Relaxed structures from a DFT study of interstitial Ag at the 90° Shockley partial in Ge (Fd-3m)

They can include metastable forms and reference structures, such as a clean host or a free molecule. Learned potentials proposed many of the starting structures, and made any amorphous part.

The defect in the dipole's cell (AgGe576, charge +3), relaxed in r2SCAN:
577
Lattice="19.6782 -19.7375 0.0104 21.9969 19.7375 -0.0297 0 0 16.0607" pbc="T T T"
Ge 20.507 -16.85 0.016
Ge 22.792 -16.017 0.013
Ge 15.733 -13.556 0.011
Ge 22.693 -13.555 0.008
Ge 18.052 -12.733 0.012
Ge 24.974 -12.693 0.005
Ge 11.007 -10.291 0.014
Ge 18.016 -10.264 0.008
Ge 24.945 -10.248 0.001
Ge 20.338 -9.45 0.004
Ge 20.368 -6.984 0.006
Ge 27.266 -6.993 -0.007
Ge 15.728 -6.158 0
Ge 22.691 -6.165 0.001
Ge 29.575 -6.194 0.013
Ge 8.617 -6.143 0.007
Ge 15.831 -3.688 0.002
Ge 22.797 -3.699 0.003
Ge 29.61 -3.747 0.028
Ge 3.838 -2.877 0.02
Ge 18.201 -2.879 0
Ge 25.127 -2.879 -0.005
Ge 18.519 -0.424 0.009
Ge 1.14 0.418 0.033
Ge 35.525 2.835 0.015
Ge 7.675 2.918 -0.005
Ge 21.153 2.872 -0.001
Ge 14.36 3.018 0.015
Ge 30.617 3.593 0.036
Ge 23.498 3.703 -0.004
Ge 37.831 3.715 -0.003
Ge 16.662 3.763 0.001
Ge 30.65 6.095 0.01
Ge 16.725 6.201 0.004
Ge 23.614 6.167 -0.003
Ge 32.997 6.941 -0.012
Ge 19.03 7.004 -0.004
Ge 25.954 6.976 -0.002
Ge 25.988 9.447 -0.005
Ge 12.16 9.455 -0.015
Ge 19.053 9.455 -0.001
Ge 14.462 10.249 0.02
Ge 21.358 10.276 -0.008
Ge 28.32 10.262 0.005
Ge 21.324 12.737 -0.008
Ge 28.295 12.741 -0.007
Ge 16.724 13.501 -0.018
Ge 23.629 13.562 -0.012
Ge 23.531 16.026 -0.013
Ge 18.9 16.83 -0.015
Ge 3.502 -0.412 0.081
Ge 7.954 0.449 0.072
Ge 14.435 12.681 0.054
Ge 31.922 -2.99 0.154
Ge 13.927 0.641 0.274
Ge 32.491 -0.658 0.725
Ge 11.606 0.648 1.304
Ge 34.796 -0.641 1.751
Ge 11.044 3 1.841
Ge 12.198 -6.081 1.942
Ge 12.234 -3.577 1.874
Ge 24.328 0.41 1.941
Ge 8.718 7.065 1.937
Ge 17.048 -16.85 2.022
Ge 19.344 -16.012 2.023
Ge 19.231 -13.552 2.016
Ge 26.123 -13.524 1.997
Ge 14.503 -12.789 2.017
Ge 21.535 -12.731 2.013
Ge 14.499 -10.293 2.008
Ge 21.498 -10.269 2.009
Ge 28.375 -10.249 1.98
Ge 16.836 -9.461 2.017
Ge 30.691 -9.497 1.999
Ge 9.84 -9.432 2.023
Ge 23.802 -9.44 2.009
Ge 30.681 -7.078 2.005
Ge 16.87 -6.98 2.02
Ge 23.829 -6.985 2.008
Ge 9.846 -6.924 2.01
Ge 19.214 -6.169 2.014
Ge 26.139 -6.171 2
Ge 5.04 -3.687 2.033
Ge 19.322 -3.699 2.02
Ge 26.23 -3.715 2.004
Ge 35.225 -3.031 2.009
Ge 21.668 -2.875 2.007
Ge 28.542 -2.914 2.04
Ge 7.362 -2.827 2.042
Ge 14.676 -2.816 1.986
Ge 28.798 -0.452 1.961
Ge 21.96 -0.417 1.991
Ge 17.489 0.422 2.039
Ge 39.382 0.423 1.989
Ge 4.267 2.889 2.014
Ge 17.72 2.881 2.014
Ge 24.657 2.864 1.992
Ge 34.169 3.542 2.004
Ge 20.04 3.703 2.008
Ge 27.048 3.653 1.99
Ge 6.514 3.769 1.98
Ge 13.274 3.895 1.996
Ge 27.13 6.135 1.996
Ge 34.158 6.063 1.992
Ge 20.151 6.163 2.005
Ge 13.301 6.301 2.01
Ge 29.49 6.929 2.033
Ge 15.612 7.03 2.012
Ge 22.47 6.991 2.003
Ge 29.51 9.432 2.011
Ge 15.615 9.459 2.023
Ge 22.507 9.457 2.004
Ge 17.909 10.276 2.006
Ge 24.827 10.279 2
Ge 17.871 12.724 2.005
Ge 24.803 12.748 1.999
Ge 20.161 13.551 1.999
Ge 27.123 13.58 2.001
Ge 20.057 16.007 1.992
Ge 22.339 16.846 1.991
Ge 22.026 19.311 2.001
Ge 32.972 -6.291 2.098
Ge 15.177 -0.384 2.085
Ge 4.676 0.435 2.087
Ge 31.71 2.769 2.107
Ge 32.957 -3.869 2.158
Ge 7.088 -0.356 2.196
Ge 31.085 0.364 2.413
Ge 11.742 -0.357 3.605
Ge 35.779 0.364 3.825
Ge 11.132 -2.765 3.909
Ge 38.186 -0.437 3.933
Ge 27.661 0.384 3.94
Ge 9.892 3.852 3.862
Ge 9.873 6.276 3.921
Ge 20.513 -16.847 4.03
Ge 22.796 -16.01 4.031
Ge 15.726 -13.576 4.018
Ge 22.687 -13.555 4.021
Ge 18.046 -12.746 4.02
Ge 24.978 -12.729 4.015
Ge 11.006 -10.296 4.025
Ge 18.017 -10.277 4.018
Ge 24.935 -10.282 4.012
Ge 20.338 -9.459 4.016
Ge 27.23 -9.468 3.995
Ge 13.333 -9.425 4.006
Ge 20.371 -6.993 4.016
Ge 27.229 -7.039 4.006
Ge 13.35 -6.921 3.984
Ge 29.541 -6.31 4.008
Ge 22.69 -6.167 4.013
Ge 8.686 -6.055 4.029
Ge 15.71 -6.13 4.024
Ge 29.566 -3.905 4.022
Ge 36.337 -3.777 4.041
Ge 22.796 -3.706 4.01
Ge 15.786 -3.647 4.034
Ge 8.674 -3.534 4.022
Ge 3.809 -2.887 4.031
Ge 18.178 -2.863 4.028
Ge 25.116 -2.884 4.004
Ge 3.481 -0.421 4.036
Ge 25.348 -0.425 3.982
Ge 1.156 0.425 4.012
Ge 20.867 0.416 4.033
Ge 28.163 2.817 4.033
Ge 35.49 2.833 3.978
Ge 14.295 2.907 3.981
Ge 21.166 2.873 4.013
Ge 7.624 3.018 4.013
Ge 16.606 3.709 4.016
Ge 23.513 3.699 4
Ge 37.813 3.692 3.987
Ge 16.702 6.164 4.02
Ge 23.627 6.168 4.005
Ge 32.996 6.934 4.007
Ge 19.012 6.979 4.01
Ge 25.969 6.983 4
Ge 12.162 7.068 4.013
Ge 19.043 9.434 4.009
Ge 12.153 9.487 4.019
Ge 26.007 9.463 4.003
Ge 14.469 10.237 4.038
Ge 21.347 10.267 4.01
Ge 28.344 10.299 4.009
Ge 21.314 12.729 4.007
Ge 28.343 12.795 4.003
Ge 16.723 13.516 4.022
Ge 23.618 13.552 4.004
Ge 23.509 16.013 3.998
Ge 18.905 16.845 3.996
Ge 18.498 -0.408 4.087
Ge 14.034 0.446 4.064
Ge 30.603 3.588 4.136
Ge 30.643 6.091 4.074
Ge 14.452 12.658 4.07
Ge 31.797 -3.01 4.171
Ge 8.052 0.63 4.299
Ge 31.227 -0.658 4.694
Ge 10.361 0.637 5.34
Ge 28.915 -0.65 5.745
Ge 34.897 -0.451 5.931
Ge 39.36 0.413 5.937
Ge 10.924 2.979 5.87
Ge 17.018 -16.859 6.029
Ge 19.324 -16.025 6.034
Ge 19.22 -13.562 6.031
Ge 26.122 -13.509 6.037
Ge 14.552 -12.735 6.024
Ge 21.526 -12.742 6.03
Ge 14.524 -10.257 6.011
Ge 21.487 -10.281 6.027
Ge 28.382 -10.26 5.998
Ge 23.791 -9.46 6.019
Ge 30.684 -9.466 6.034
Ge 9.839 -9.44 6.035
Ge 16.856 -9.444 6.023
Ge 16.886 -6.974 6.021
Ge 23.81 -7.008 6.022
Ge 30.677 -7.045 6.039
Ge 9.846 -6.935 6.033
Ge 19.226 -6.167 6.021
Ge 26.115 -6.208 6.013
Ge 12.192 -6.089 6.008
Ge 26.173 -3.77 6.015
Ge 5.023 -3.708 6.027
Ge 19.338 -3.703 6.023
Ge 12.221 -3.587 5.983
Ge 28.474 -3.026 5.999
Ge 21.683 -2.874 6.019
Ge 35.168 -2.923 6.021
Ge 7.326 -2.821 6.019
Ge 21.983 -0.419 6.033
Ge 24.316 0.423 6.01
Ge 4.272 2.902 6.027
Ge 17.706 2.874 6.027
Ge 24.636 2.878 6.019
Ge 13.234 3.741 5.997
Ge 20.036 3.695 6.016
Ge 27.007 3.689 6.016
Ge 34.312 3.68 6.016
Ge 6.525 3.792 6.042
Ge 13.268 6.186 6.006
Ge 20.148 6.161 6.019
Ge 27.113 6.16 6.019
Ge 34.229 6.155 6.009
Ge 8.733 7.044 5.955
Ge 15.576 6.986 6.028
Ge 22.471 6.982 6.013
Ge 29.464 6.973 6.044
Ge 15.596 9.427 6.044
Ge 22.507 9.447 6.014
Ge 29.5 9.459 6.025
Ge 17.9 10.24 6.017
Ge 24.828 10.266 6.012
Ge 17.876 12.684 6.012
Ge 24.798 12.735 6.008
Ge 20.155 13.551 6.012
Ge 27.116 13.561 6.01
Ge 20.062 16.014 6.006
Ge 22.347 16.85 6.007
Ge 22.044 19.32 5.981
Ge 32.979 -6.276 6.08
Ge 32.952 -3.855 6.127
Ge 14.631 -2.815 6.066
Ge 6.808 -0.383 6.129
Ge 4.507 0.433 6.067
Ge 17.315 0.428 6.094
Ge 31.989 2.815 6.117
Ge 14.892 -0.347 6.203
Ge 32.618 0.404 6.365
Ge 10.23 -0.39 7.619
Ge 27.945 0.346 7.841
Ge 10.856 -2.802 7.916
Ge 36.062 0.427 7.876
Ge 9.893 3.84 7.911
Ge 20.506 -16.85 8.042
Ge 22.791 -16.017 8.043
Ge 15.735 -13.552 8.039
Ge 22.692 -13.555 8.037
Ge 18.054 -12.731 8.04
Ge 24.974 -12.695 8.035
Ge 11.009 -10.29 8.045
Ge 18.017 -10.262 8.037
Ge 24.943 -10.25 8.031
Ge 13.344 -9.45 8.021
Ge 20.339 -9.449 8.034
Ge 27.246 -9.438 8.005
Ge 13.376 -6.962 7.999
Ge 20.369 -6.983 8.036
Ge 27.261 -6.998 8.021
Ge 15.728 -6.158 8.03
Ge 22.693 -6.164 8.03
Ge 29.569 -6.204 8.042
Ge 8.617 -6.143 8.038
Ge 29.595 -3.761 8.044
Ge 36.325 -3.807 7.996
Ge 8.533 -3.667 8.028
Ge 15.831 -3.688 8.032
Ge 22.799 -3.699 8.032
Ge 3.839 -2.877 8.05
Ge 18.202 -2.879 8.029
Ge 25.13 -2.879 8.02
Ge 18.518 -0.424 8.038
Ge 25.516 -0.433 7.956
Ge 38.349 -0.437 7.977
Ge 20.85 0.417 8.015
Ge 28.21 2.816 7.983
Ge 7.675 2.918 8.025
Ge 21.153 2.872 8.029
Ge 35.524 2.851 8.028
Ge 14.36 3.019 8.046
Ge 30.617 3.605 8.044
Ge 23.499 3.702 8.025
Ge 37.834 3.72 8.021
Ge 16.662 3.763 8.032
Ge 30.65 6.104 8.034
Ge 16.725 6.201 8.036
Ge 23.615 6.167 8.027
Ge 9.865 6.262 7.965
Ge 33 6.942 8.015
Ge 12.165 7.034 8.008
Ge 19.03 7.003 8.027
Ge 25.954 6.977 8.027
Ge 25.989 9.447 8.026
Ge 12.158 9.456 8.014
Ge 19.053 9.454 8.03
Ge 21.358 10.276 8.021
Ge 28.32 10.262 8.037
Ge 21.325 12.736 8.017
Ge 28.296 12.741 8.025
Ge 16.724 13.495 8.008
Ge 23.629 13.562 8.018
Ge 23.531 16.026 8.014
Ge 18.897 16.829 8.01
Ge 3.502 -0.412 8.111
Ge 1.14 0.418 8.056
Ge 7.953 0.449 8.102
Ge 14.459 10.252 8.051
Ge 14.431 12.687 8.083
Ge 31.902 -3.007 8.159
Ge 13.926 0.642 8.304
Ge 32.455 -0.657 8.607
Ge 11.606 0.648 9.335
Ge 34.816 -0.673 9.639
Ge 12.234 -3.578 9.905
Ge 11.044 3 9.871
Ge 17.049 -16.841 10.049
Ge 19.232 -13.55 10.045
Ge 26.123 -13.525 10.027
Ge 14.506 -12.786 10.045
Ge 21.536 -12.731 10.043
Ge 14.499 -10.29 10.038
Ge 21.497 -10.27 10.039
Ge 28.375 -10.249 10.01
Ge 16.838 -9.46 10.047
Ge 30.691 -9.498 10.03
Ge 23.801 -9.442 10.039
Ge 30.679 -7.078 10.035
Ge 23.826 -6.987 10.038
Ge 9.846 -6.925 10.042
Ge 19.214 -6.169 10.044
Ge 26.136 -6.177 10.03
Ge 12.198 -6.082 9.972
Ge 19.322 -3.699 10.05
Ge 26.221 -3.723 10.032
Ge 35.219 -3.045 10.025
Ge 21.67 -2.876 10.036
Ge 14.676 -2.816 10.017
Ge 28.757 -0.477 9.994
Ge 21.96 -0.418 10.017
Ge 24.329 0.409 9.958
Ge 39.388 0.432 9.996
Ge 4.266 2.889 10.044
Ge 17.72 2.88 10.045
Ge 24.657 2.863 10.021
Ge 34.177 3.539 10.031
Ge 20.04 3.703 10.038
Ge 27.05 3.652 10.011
Ge 6.514 3.769 10.01
Ge 13.274 3.896 10.026
Ge 27.131 6.134 10.023
Ge 34.16 6.064 10.022
Ge 20.151 6.163 10.036
Ge 13.3 6.302 10.04
Ge 15.611 7.032 10.043
Ge 22.469 6.992 10.032
Ge 8.718 7.065 9.967
Ge 29.511 9.429 10.042
Ge 22.507 9.457 10.033
Ge 17.908 10.276 10.037
Ge 24.827 10.279 10.03
Ge 17.87 12.724 10.033
Ge 24.803 12.748 10.029
Ge 20.162 13.544 10.025
Ge 27.123 13.58 10.032
Ge 20.063 15.998 10.009
Ge 22.342 16.845 10.019
Ge 22.032 19.311 10.026
Ge 19.347 -16.011 10.051
Ge 9.84 -9.434 10.054
Ge 16.871 -6.979 10.05
Ge 32.967 -6.279 10.129
Ge 5.04 -3.687 10.064
Ge 28.537 -2.938 10.067
Ge 7.362 -2.827 10.072
Ge 15.176 -0.385 10.115
Ge 4.675 0.435 10.117
Ge 17.489 0.422 10.068
Ge 31.701 2.785 10.12
Ge 29.493 6.924 10.063
Ge 15.613 9.461 10.054
Ge 32.938 -3.851 10.182
Ge 7.088 -0.355 10.227
Ge 31.057 0.372 10.349
Ge 11.742 -0.358 11.636
Ag 33.353 0.046 11.653
Ge 11.132 -2.765 11.939
Ge 35.908 0.407 11.906
Ge 9.892 3.853 11.893
Ge 15.733 -13.557 12.049
Ge 24.977 -12.731 12.045
Ge 18.02 -10.272 12.049
Ge 24.933 -10.284 12.043
Ge 20.341 -9.456 12.046
Ge 27.228 -9.473 12.026
Ge 13.333 -9.427 12.038
Ge 20.371 -6.992 12.047
Ge 27.224 -7.045 12.038
Ge 13.349 -6.922 12.015
Ge 29.536 -6.324 12.042
Ge 22.69 -6.167 12.043
Ge 22.794 -3.707 12.041
Ge 25.115 -2.888 12.034
Ge 38.275 -0.476 11.964
Ge 25.326 -0.428 12.008
Ge 1.155 0.426 12.041
Ge 27.632 0.403 11.957
Ge 14.295 2.907 12.011
Ge 21.166 2.872 12.042
Ge 35.514 2.867 12.02
Ge 7.624 3.018 12.044
Ge 16.606 3.709 12.046
Ge 23.513 3.699 12.028
Ge 37.836 3.716 12.02
Ge 16.702 6.164 12.049
Ge 23.627 6.169 12.035
Ge 9.873 6.277 11.952
Ge 32.997 6.927 12.041
Ge 19.011 6.98 12.041
Ge 25.97 6.982 12.028
Ge 12.163 7.069 12.044
Ge 19.042 9.435 12.04
Ge 26.008 9.463 12.033
Ge 21.346 10.266 12.04
Ge 28.345 10.296 12.041
Ge 21.314 12.728 12.037
Ge 28.343 12.793 12.034
Ge 23.618 13.551 12.034
Ge 23.51 16.012 12.028
Ge 18.918 16.807 12.025
Ge 20.513 -16.847 12.06
Ge 22.795 -16.011 12.061
Ge 22.687 -13.556 12.051
Ge 18.054 -12.739 12.051
Ge 11.006 -10.3 12.057
Ge 8.686 -6.055 12.06
Ge 15.71 -6.13 12.055
Ge 29.551 -3.921 12.056
Ge 36.333 -3.769 12.069
Ge 15.786 -3.648 12.064
Ge 8.674 -3.534 12.053
Ge 3.809 -2.887 12.061
Ge 18.178 -2.864 12.058
Ge 3.481 -0.421 12.066
Ge 18.497 -0.409 12.116
Ge 14.034 0.445 12.094
Ge 20.867 0.415 12.06
Ge 28.159 2.827 12.061
Ge 30.645 6.08 12.105
Ge 12.153 9.489 12.05
Ge 14.468 10.243 12.068
Ge 14.449 12.668 12.101
Ge 16.722 13.521 12.05
Ge 31.78 -3.027 12.223
Ge 30.607 3.571 12.174
Ge 8.051 0.63 12.329
Ge 31.135 -0.7 12.829
Ge 10.361 0.638 13.37
Ge 28.803 -0.642 13.8
Ge 10.924 2.98 13.901
Ge 14.522 -10.259 14.044
Ge 28.384 -10.259 14.03
Ge 23.791 -9.46 14.05
Ge 26.114 -6.212 14.046
Ge 12.192 -6.09 14.038
Ge 26.165 -3.773 14.05
Ge 12.221 -3.588 14.014
Ge 28.472 -3.039 14.041
Ge 7.325 -2.821 14.049
Ge 34.934 -0.442 14.028
Ge 24.307 0.425 14.042
Ge 39.368 0.421 13.99
Ge 24.633 2.879 14.049
Ge 13.234 3.74 14.027
Ge 20.036 3.695 14.046
Ge 27.003 3.691 14.048
Ge 34.227 6.146 14.045
Ge 13.269 6.186 14.037
Ge 20.148 6.16 14.049
Ge 27.113 6.161 14.049
Ge 8.734 7.045 13.987
Ge 22.472 6.982 14.043
Ge 22.506 9.448 14.045
Ge 17.899 10.243 14.047
Ge 24.828 10.265 14.042
Ge 17.873 12.69 14.044
Ge 24.797 12.735 14.039
Ge 20.157 13.545 14.045
Ge 27.115 13.561 14.04
Ge 20.068 16.006 14.048
Ge 22.35 16.848 14.038
Ge 22.051 19.319 14.016
Ge 17.021 -16.851 14.065
Ge 19.328 -16.024 14.068
Ge 19.221 -13.56 14.064
Ge 26.122 -13.509 14.068
Ge 14.55 -12.737 14.058
Ge 21.527 -12.742 14.061
Ge 21.487 -10.281 14.058
Ge 30.686 -9.465 14.066
Ge 9.838 -9.442 14.066
Ge 16.855 -9.446 14.054
Ge 16.885 -6.975 14.052
Ge 23.808 -7.009 14.054
Ge 30.68 -7.043 14.074
Ge 9.845 -6.937 14.063
Ge 32.983 -6.27 14.117
Ge 19.226 -6.168 14.052
Ge 5.022 -3.708 14.057
Ge 19.336 -3.703 14.053
Ge 21.682 -2.875 14.05
Ge 35.178 -2.918 14.058
Ge 14.631 -2.815 14.096
Ge 21.977 -0.42 14.062
Ge 4.506 0.433 14.098
Ge 17.317 0.427 14.125
Ge 4.272 2.902 14.058
Ge 17.706 2.873 14.057
Ge 34.311 3.667 14.064
Ge 6.525 3.792 14.072
Ge 15.576 6.986 14.056
Ge 29.466 6.964 14.078
Ge 15.597 9.428 14.072
Ge 29.501 9.453 14.056
Ge 32.96 -3.846 14.175
Ge 6.808 -0.383 14.159
Ge 14.893 -0.347 14.233
Ge 31.985 2.795 14.169
Ge 32.592 0.377 14.512
Ge 10.23 -0.39 15.649
Ge 10.856 -2.802 15.946
Ge 27.911 0.363 15.91
Ge 9.893 3.839 15.941
Ge 27.248 -9.435 16.037
Ge 13.375 -6.963 16.03
Ge 36.327 -3.799 16.04
Ge 25.496 -0.431 15.991
Ge 38.349 -0.437 16.023
Ge 20.85 0.417 16.049
Ge 36.052 0.4 16.011
Ge 28.203 2.826 16.017
Ge 9.865 6.261 15.996
Ge 12.166 7.034 16.039
Ge 13.343 -9.451 16.053
Ge 8.533 -3.666 16.058
